Computed values

- Cu [No. 225], H-N interstitial pair, supercell: 108 sites, separation: 2.70 Å, shared host neighbors: 2, Cu neighbors: 6 for H, 6 for N: DFT (r2SCAN) change in the relaxation volume on pairing 0.0 Å³, largest displacement of a host atom 0.15 Å, Bader charge of H -0.29 e, shortest H-Cu distance 1.76 Å, Bader charge of N -1.21 e, shortest N-Cu distance 1.91 Å